Calculated properties

We ran optB88-vdW//r²SCAN+rVV10 on the reaction GeH4 → GeH3* + H* (opening one of the surface's Si-Ge bonds) on Si0.5Ge0.5(100)-(2×1), with one H on each dimer atom (1.22 nm² cell) (remark: r2SCAN+rVV10 missed its lab check on barriers; one random arrangement of the alloy) and found that its ΔE‡ (from the adsorbed state) is 1.89 eV and its apparent barrier (transition state vs. separated reactants) is 1.62 eV.
When a 3-atom Ag cluster on bare WC(0001), ending in W (lowest flat-lying form) is calculated with r²SCAN+rVV10, the shortest intracluster Ag–Ag distance is 2.84 Å, the d_min to surface W is 2.74 Å, the net atomic charge summed over the cluster, Bader method is -0.69 e, the Hirshfeld net spin population N↑ − N↓ of the cluster is 0.0 μ_B and the E_adh (vs. isolated cluster at its as-adsorbed geometry, positive if bound) is 6.65 eV.
We ran RPBE on r²SCAN geometries on Ti_Al at the (110) APB in RuAl (space group Pm-3m, cubic) (displacement vector 1/2[1-11], after lateral displacement from the ideal structure) (remark: not checked against measurements) and found that its ΔE_seg (site adjacent to the fault plane, nearest position, negative = segregation favored) is -0.024 eV.
We ran PBEsol on the band of the Si-O stretch of OH bonded to Hf and Si (mixed with the motion of the slab's own bonds; one mode per cell) at the reacting site before the step O-HfCl3* + NH3 → O-HfCl2(NH2)* + HCl (earlier: HfCl4 binds at O-H and loses Cl as HCl) on hydroxylated (101) face of α-cristobalite SiO2 with 4.9 OH nm⁻² present as single silanols (1.6 nm² per periodic cell) (remark: not checked against measurements; less sure, as it couples to atoms that were held; rough, from few k-points) and found that its IR band intensity per simulation cell (sum over both field directions parallel to the surface) is 280 km/mol.
We ran PBEsol on wurtzite GaN with B on 4.17% of the cation sites (stress-free, one quasi-random Ga46B2N48 cell) (remark: not checked against measurements) and found that its piezoelectric coupling coefficient kt^2 is 1.3 %.
We ran r²SCAN+rVV10 on the reaction N-H* + Mo(NtBu)2(NMe2)2 → N-Mo(NtBu)2(NMe2)* + HNMe2 (Mo(NtBu)2(NMe2)2 = bis(tert-butylimido)bis(dimethylamido)molybdenum) at a full inhibitor layer of acetic acid (bound by AcOH + NH2* → C2H3O2* + NH3; 4.3 per nm²), less one molecule per cell, on amorphous Si3N4 with 4.3×10¹⁴ cm⁻² NH2 and 4.3×10¹⁴ cm⁻² NH (in-plane cell area 1.16 nm²) (remark: not checked against measurements; its edge-sharing tetrahedra may be unusually reactive; one patch of a glass that a learned potential made; the slab has a lower form) and found that its ΔE_rxn (separated reactants → adsorbed products) is 0.26 eV.
We ran r²SCAN ΔSCF on the point defect Ca(Sn) in rutile SnO2 (charge -2, atom: O with 2 Sn at 1.97 to 1.99 Å and 1 Ca at 2.25 Å, 2.2 Å from the defect) (remark: such values missed their lab check) and found that its O 1s core-level shift relative to the perfect crystal is -1.62 eV, its initial-state contribution to the O 1s core-level shift relative to the perfect crystal is -1.79 eV and its ΔEB(O 1s) due to final-state effects (vs. the pristine host) is 0.17 eV.
We ran r²SCAN+rVV10 on acetylacetone (enol) adsorbed on AlN(0001) with 75% of the surface Al atoms bearing NH2 and 25% bearing NH3 (in-plane cell area 1.00 nm²) (remark: the polar slab has an unscreened field) and found that its difference in cell dipole moment, after minus before adsorption (positive if its positive end points outward) is 0.03 e Å, its ZPE correction to E_ads is 0.01 eV and its ΔS_ads (harmonic, 250 °C, 1 bar) is -166 J/(mol K).
We ran r²SCAN+rVV10//rev-vdW-DF2 on Mo(C6H6) adsorbed on the Si-terminated Mo3Si(110) surface (remark: the same calculation in rev-vdW-DF2 missed its lab check) and found that its reaction energy of formation from solid molybdenum, gaseous CH4 and gaseous H2 is 6.00 eV.
When the gas-phase reaction Ta((CH3)3CN)(N(CH3)2)3 → Ta(CH3C(CH3)N)(N(CH3)2)3 + CH3 is calculated with r²SCAN-D4//PBE0-D3(BJ) (remark: not checked against measurements), the reaction enthalpy ΔrH at T = 298 K is 266.7 kJ/mol.
We ran optB88-vdW//rev-vdW-DF2 on the reaction Al(CH3)3* → Al(CH3)2* + CH3* on Al/Sc-terminated Al3Sc(111) precovered with 16.4 Al per nm² (1.16 nm² cell) (remark: the same calculation in rev-vdW-DF2 missed its lab check on clean surfaces' barriers; the surface itself rearranges; an adsorbed state may be short-lived; only an estimate, as no saddle converged; the top lies below the separated reactants or products) and found that its reaction barrier measured from the adsorbed reactant is -0.01 eV.
When CH2NH* dissociation into CHNH* and H* on the Si-terminated C49-TiSi2(021) surface (a < c < b) is calculated with RPBE//rev-vdW-DF2, the ETS − E(gas-phase reactant) is -0.18 eV.
When a C atom (bonded to H, 2 C and Co; one of 5 alike) of gaseous dicarbonyl(cyclopentadienyl)cobalt (CoCp(CO)2) (free gas-phase molecule) is calculated with r²SCAN ΔSCF on r²SCAN+rVV10 geometries, the C 1s binding energy (referenced to the vacuum level, calibrated to one measured line) is 290.89 eV, the C 1s binding energy shift relative to C bonded to 4 H in gas-phase CH4 is 0.05 eV, the C 1s initial-state shift vs. C bound to 4 H in CH4(g) is 1.62 eV and the final-state contribution to the C 1s core-level shift relative to C bonded to 4 H in gas-phase CH4 is -1.57 eV.
We ran r²SCAN+rVV10 on bis(1-dimethylamino-2-methyl-2-propoxo)nickel adsorbed on hydroxylated α-Al2O3(0001), with 15.3 bridging OH per nm² (coverage 0.73 per nm², intact) (remark: not checked against measurements) and found that its electronic adsorption energy ΔE_ads, exothermic negative is -1.24 eV.
When atomic Ta adsorbed on N-terminated ε-TaN(10-11) is calculated with r²SCAN+rVV10//rev-vdW-DF2 (remark: the same calculation in rev-vdW-DF2 missed its lab check), the ΔEf (reference: Ta(s)) is 1.78 eV.
We ran rev-vdW-DF2 with HSE06 band edges on the point defect As(i) in MgO (chemical potentials referenced to the elemental phases) (remark: a lower state may be missing; not checked against measurements) and found that its defect formation energy with EF halfway between the VBM and CBM is 11.09 eV and its defect charge state q (EF at midgap) is 1 e.